DFT results

Calculations on La/Sc co-doped BaTiO3 perovskite (1 La replacing Ba and 1 Sc replacing Ti per 8 f.u.) (quasi-random site occupation (one cell), zero-stress geometry) with HSE06 on r²SCAN+rVV10 geometries (remark: not checked against measurements) yield a relative energy ΔE referenced to 0.875 perovskite BaTiO3 and 0.125 perovskite LaScO3 of -12.9 meV per formula unit.